First-principles data

r2SCAN predicts that delafossite copper indium oxide (R-3m, no. 166) (biaxially strained by +1% in the (10-10) plane) has an elastic strain energy of 2.230 meV atom⁻¹ and an average of the two in-plane principal stresses (tension taken as positive) of 2.748 GPa. r2SCAN+rVV10 predicts that Pb2SnI6 (P-3m1) (+3% biaxial strain in the (0001) plane) has an elastic strain energy of 6.514 meV atom⁻¹ and an average of the two in-plane principal stresses (tension taken as positive) of 0.806 GPa. PBEsol gives ScInGaN₃ (Cm, no. 8) (biaxially strained by +1.6% in the (100) plane) an elastic strain energy of 4.981 meV atom⁻¹ and an average of the two in-plane principal stresses (tension taken as positive) of 3.887 GPa. PET-OMAD-S (machine-learned potential) predicts that ordered In₀.₅Al₀.₅N (P3m1, no. 156) (biaxially strained by -0.5% in the (0001) plane) has an elastic strain energy of 0.593 meV atom⁻¹ and an average of the two in-plane principal stresses (tension taken as positive) of -1.523 GPa. PBE+D3(BJ) predicts that β-gallium(II) selenide (biaxially strained by +2.4% in the (0001) plane) has an elastic strain energy of 8.669 meV atom⁻¹ and an average of the two in-plane principal stresses (tension taken as positive) of 2.387 GPa. PET-OMAD-S (machine-learned potential) predicts that ordered Zr₀.₅Ti₀.₅O₂ (I-4m2, no. 119) (biaxially strained by -1.6% in the (001) plane) has an elastic strain energy of 5.672 meV atom⁻¹ and an average of the two in-plane principal stresses (tension taken as positive) of -4.441 GPa. r2SCAN+rVV10 predicts that InAlO₃ (R3m, no. 160) (biaxially strained by -2% in the (11-20) plane) has an elastic strain energy of 9.204 meV atom⁻¹ and an average of the two in-plane principal stresses (tension taken as positive) of -6.522 GPa. PBE gives ordered Mg₀.₂₅Zn₀.₇₅O (I-42m, no. 121) (biaxially strained by +0.75% in the (100) plane) an elastic strain energy of 0.383 meV atom⁻¹ and an average of the two in-plane principal stresses (tension taken as positive) of 0.719 GPa. PBEsol gives Tl₃SbTe₃ (R3m, no. 160) (applied [0001]–[11-20] shear of +6.75%) an elastic strain energy of 4.462 meV atom⁻¹ and a τ of 0.618 GPa. PW91 gives Si₇C (P3m1, no. 156) (uniaxially strained by +1.6% along [11-20], zero transverse strain) (remark: doubtful: it includes the strain energy of another functional's geometry) an elastic strain energy of 1.868 meV atom⁻¹. RPBE gives a sheet of CdTiCl6 (+2.4% biaxial strain in its plane) an elastic strain energy of 3.340 meV atom⁻¹ and an average in-plane stress σ2D (+ tensile, − compressive) of 0.609 N/m. PET-OMat-S (machine-learned potential) predicts that 51R-SiC (R3m) (+1.5% biaxial strain in the (0001) plane) has an elastic strain energy of 8.062 meV atom⁻¹ and an average of the two in-plane principal stresses (tension taken as positive) of 7.970 GPa.